Simulation summary

1. a-InGaZnO (In:Ga:Zn = 1:3:6), O atom (bonded to 1 Ga and 2 Zn; 2.77 Å from the defect) at an O vacancy holding one H (charge +1; as H on metal; the missing O was bonded to 1 Ga and 3 Zn; nearest metals Ga at 1.8 Å, Zn at 2.0 Å, Zn at 2.3 Å, Zn at 2.8 Å and Ga at 3.4 Å): HSE06 on r2SCAN geometries (remark: such values missed their lab check; a learned potential made the glass) C_Q (e²qQ/h) of ¹⁷O 4.36 MHz
2. amorphous Ga-Zn oxide (Ga:Zn = 1:1), O atom (bonded to 1 Ga and 3 Zn; 3.92 Å from the defect) at interstitial H (charge +1; as a hydroxyl; nearest metals Zn at 2.5 Å, Ga at 2.5 Å, Zn at 2.5 Å, Zn at 2.6 Å and Ga at 2.8 Å): r2SCAN (remark: such values missed their lab check; a learned potential made the glass; includes a lasting rearrangement of the glass) C_Q (e²qQ/h) of ¹⁷O 4.18 MHz, EFG asymmetry parameter η 0.53
3. a-InGaZnO (In:Ga:Zn = 10:1:1), O atom (bonded to 2 In and 1 Ga; 2.79 Å from the defect) at interstitial H (charge -1; as H on metal; nearest metals In at 1.7 Å, In at 2.0 Å, In at 3.1 Å, In at 3.5 Å and Ga at 3.7 Å): r2SCAN (remark: such values missed their lab check; a learned potential made the glass; usually not the lowest form at this charge) C_Q (e²qQ/h) of ¹⁷O 5.28 MHz, EFG asymmetry parameter η 0.87
4. a-InGaZnO (In:Ga:Zn = 2:1:2), O atom (bonded to 1 In and 3 Zn; 3.93 Å from the defect) at an O vacancy (charge +2; the missing O was bonded to 1 In, 1 Ga and 2 Zn; nearest metals Ga at 2.1 Å, Zn at 2.4 Å, In at 2.6 Å, Zn at 2.8 Å and In at 3.1 Å): r2SCAN (remark: such values missed their lab check; a learned potential made the glass; includes a lasting rearrangement of the glass) C_Q (e²qQ/h) of ¹⁷O -1.79 MHz, EFG asymmetry parameter η 0.86